First-principles data

According to RPBE//rev-vdW-DF2, dissociation of adsorbed SiF$_2$I into SiF$_2$* and I* on Si-terminated Mo$_5$Si$_3$(110) (remark: not checked against measurements) has a reaction energy with each species adsorbed separately of -0.98 eV. At the rev-vdW-DF2 level, NH$_3$* + F* → NH$_2$* + HF* on Ir(211) (12.8 F/nm² precoverage) (in-plane cell area 1.09 nm²) (remark: not checked against measurements; the layer rearranges into a higher form than its reference, and a lower one may exist; an adsorbed state may be short-lived) shows a reaction energy with each species adsorbed separately of 0.60 eV. According to rev-vdW-DF2, the reaction AlH(N(CH3)2)2* → AlH(N(CH3)2)* + N(CH3)2* on Al-terminated Ni2Al3(10-11) (remark: this method puts whole depositions too far uphill) has a reaction energy with each species adsorbed separately of 0.15 eV. At the r²SCAN+rVV10//rev-vdW-DF2 level, the reaction Ti(NH3)Cp2* → Ti(NH2)Cp2* + H* on N/Ti-terminated TiN(100) (remark: this method puts whole depositions too far uphill) shows a reaction energy with each species adsorbed separately of -0.91 eV. At the optB88-vdW//rev-vdW-DF2 level, the reaction CH3CH2I* → CH3CHI* + H* on Mo(110) precovered with 10.7 CO per nm² (1.12 nm² cell) (remark: not checked against measurements; the layer rearranges into a higher form than its reference, and a lower one may exist; an adsorbed state may be short-lived) shows a reaction energy with each species adsorbed separately of 0.96 eV. At the RPBE//rev-vdW-DF2 level, the reaction Rh(EtCp)(chd)* → Rh(EtCp)* + chd* on Rh(100) (chd: 1,3-cyclohexadiene) (remark: this method puts whole depositions too far uphill) shows a reaction energy with each species adsorbed separately of -2.22 eV. According to RPBE//rev-vdW-DF2, the reaction HCOOH* → CHOH* + O* on Ru(10-15) precovered with 2.4 Me-amd per nm² (1.69 nm² cell, Me-amd: N,N'-dimethylacetamidinate) (remark: not checked against measurements) has a reaction energy with each species adsorbed separately of 0.42 eV. According to RPBE//rev-vdW-DF2, the reaction ZrBr* + H* → Zr* + HBr* on Si-terminated ZrSi2(021) (axes c < a < b) (remark: this method puts whole depositions too far uphill) has a reaction energy with each species adsorbed separately of 2.71 eV. At the rev-vdW-DF2 level, the reaction Al(CH3CH(CH2)CH3)3Cl* → Al(CH3CH(CH2)CH3)2Cl* + CH3CH(CH2)CH3* on Al/Ru-terminated RuAl(110) (remark: this method puts whole depositions too far uphill) shows a reaction energy with each species adsorbed separately of -1.44 eV. According to optB88-vdW//rev-vdW-DF2, the reaction Ti(N(CH3)2)Cl* → TiCl* + N(CH3)2* on Si/Ti-terminated Ti5Si3(0001) (remark: this method puts whole depositions too far uphill; the program warned about an electronic state) has a reaction energy with each species adsorbed separately of 0.03 eV. At the HSE06-D3(BJ)//r²SCAN+rVV10 level, the reaction SiCl3* + H* → SiCl2* + HCl(g) (elimination from an adsorbed fragment; the group's Cl leaves with the other site's H, and its Si atom bonds to that site) at the two atoms of one dimer (Ge-SiCl3 and Ge-H) on otherwise H-passivated Ge(001)-2×1 surface (A = 2.56 nm² per surface cell) (remark: not checked against measurements) shows an E$_{rxn}$ to fully separated products of 2.17 eV, a reaction energy to the adsorbed products, before desorption of 1.86 eV and a desorption energy of the gas-phase product of 0.31 eV. According to rev-vdW-DF2, the AlH(CH$_3$)$_2$* + CuCl* → AlH(CH$_3$)$_2$Cl* + Cu* reaction on the θ phase of CuAl$_2$, (101) surface, Al/Cu-terminated (remark: this method puts whole depositions too far uphill; a bond is so stretched that an adsorbate may be little more than its pieces) has a reaction energy with each species adsorbed separately of -0.20 eV. According to rev-vdW-DF2, the reaction SiIN(C(CH3)(NCH3))(CH3)* → SiN(C(CH3)(NCH3))(CH3)* + I* on Ni/Si-terminated NiSi(010) (axes b < a < c) (remark: not checked against measurements) has a reaction energy with each species adsorbed separately of -0.29 eV. At the r²SCAN+rVV10//rev-vdW-DF2 level, Mo(NH$_3$)P(PF$_3$)$_2$* → MoP(PF$_3$)$_2$* + NH$_3$* on the Mo/N-terminated β-Mo$_2$N(001) surface (remark: this method puts whole depositions too far uphill; the program warned about an electronic state) shows a reaction energy with each species adsorbed separately of 0.31 eV. According to RPBE//rev-vdW-DF2, the reaction SiCl* + H* → HCl* + Si* on Si-terminated tetragonal MoSi2(112) precovered with 14.5 O per nm² (in-plane cell area 1.24 nm²) (remark: not checked against measurements; the surface itself rearranges; the layer rearranges into a higher form than its reference, and a lower one may exist; the layer has a lower arrangement that the search missed; may include a further rebuilding of the surface) has a reaction energy with each species adsorbed separately of 1.40 eV. At the HSE06-D3(BJ)//r²SCAN+rVV10 level, the reaction AlCH3(g) + H* → AlH(CH3)* (insertion in a surface bond) at a surface In atom on H-terminated InN(0001) (H on 3 of every 4 surface atoms, 1.30 nm² slab cell) (remark: not checked against measurements; a carrier lies partly on the slab's underside) shows an E$_{rxn}$ (product vs. separated reactants) of -2.66 eV. According to r²SCAN on r²SCAN+rVV10 geometries, the reaction Zn-O + HF → Zn-F + H-O of one molecule with one Zn-O bond in a-ZnSnO$_3$ (one representative bond, r = 1.93 Å, attacked atom Zn (neighbors O ×4), leaving atom O (neighbors Zn ×3, Sn ×1, angles to the bond 110°/119°/126°)) (remark: the same calculation in r2SCAN+rVV10 missed its lab check on reaction energies; a learned potential made the glass; other bonds change too; the search is unsure in glasses with a metal; the molecule falls apart with no barrier; the attacked bond doesn't fully break) has a reaction energy relative to the gas-phase molecule and the pristine glass (negative = exothermic) of -0.41 eV. At the ωB97M-V//r²SCAN+rVV10 with a CCSD(T) cluster correction level, the reaction O-H* + O-V(NMe2)3* → (O)2V(NMe2)2* + HNMe2 (later ligand exchange; following O-H* + V(NMe2)4 → O-V(NMe2)3* + HNMe2; the grafted V is bonded to one O of the surface) on amorphous SiO2 with 4.1 OH per nm² (1.45 nm² cell) (remark: not checked against measurements; one patch of a glass that a learned potential made) shows an E$_{rxn}$ to fully separated products of 0.76 eV, a reaction energy to the adsorbed products, before desorption of -0.06 eV and a desorption energy of the gas-phase product of 0.82 eV. At the optB88-vdW//rev-vdW-DF2 level, Co(CH$_2$CHCH)(CO)$_3$* → Co(CO)$_3$* + CH$_2$CHCH* on Co/Si-terminated CoSi$_2$(110) (remark: this method puts whole depositions too far uphill) shows a reaction energy with each species adsorbed separately of -1.29 eV. At the PBE0-D3(BJ) on r²SCAN+rVV10 geometries level, the reaction Si-N + HCl → Si-Cl + H-N of one molecule with one Si-N bond in a-Si$_4$O$_5$N$_2$ (one scissile bond (1.84 Å) chosen for a low-lying product state, attacked Si centre bound to 3 O and 1 N, leaving-group N bound to 3 Si at 110° and 142° to the scissile bond) (remark: the same calculation in r2SCAN+rVV10 missed its lab check on reaction energies; a learned potential made the glass) shows a reaction energy relative to the gas-phase molecule and the pristine glass (negative = exothermic) of -1.79 eV. At the r²SCAN on r²SCAN+rVV10 geometries level, the reaction Ge-Ge + HF → Ge-F + H-Ge of one molecule with one Ge-Ge bond in amorphous GeSe (at one 2.55 Å bond picked as typical, with the attacked Ge bonded to 2 Se and 2 Ge, and the leaving Ge to 3 Se and 1 Ge at angles of 105°, 115° and 132° to the bond) (remark: the same calculation in r2SCAN+rVV10 missed its lab check on reaction energies; a learned potential made the glass) shows a reaction energy relative to the gas-phase molecule and the pristine glass (negative = exothermic) of 0.19 eV. According to r²SCAN on r²SCAN+rVV10 geometries, the reaction Si-O + H2 → Si-H + H-O of one molecule with one Si-O bond in a-ZrSiO$_4$ (lowest obtained in a survey of bonds of the same type) (remark: the same calculation in r2SCAN+rVV10 missed its lab check on reaction energies; a learned potential made the glass; the search is unsure in glasses with a metal) has a reaction energy relative to the gas-phase molecule and the pristine glass (negative = exothermic) of 0.60 eV. At the r²SCAN on r²SCAN+rVV10 geometries level, the reaction Al-O + HCl → Al-Cl + H-O of one molecule with one Al-O bond in a-HfAl$_2$O$_5$ (at one 1.8 Å bond selected for low transition-state and product energies, attacked Al coordinated by 4 O, leaving O by 3 Al, Al–O–Al angles of 120° and 131° to the breaking bond) (remark: the same calculation in r2SCAN+rVV10 missed its lab check on reaction energies; a learned potential made the glass; other bonds change too; the search is unsure in glasses with a metal; the molecule falls apart with no barrier; includes a lasting rearrangement of the glass) shows a reaction energy relative to the gas-phase molecule and the pristine glass (negative = exothermic) of -0.05 eV. According to r²SCAN+rVV10, the etch step (*Si)(*SiF)SiF2 + F(g) → (*SiF)SiF3 + *Si• (F• breaking the Si-Si back bond; once the site has reacted with 1 F2) on (110) surface of silicon with every outermost atom terminated by a single fluorine atom (simulation cell of 1.25 nm²) (remark: not checked against measurements) has an energy of reaction (infinitely separated reactants to product) of -4.21 eV and a reaction energy at the most favourable site found (product relative to separated reactants) of -4.67 eV.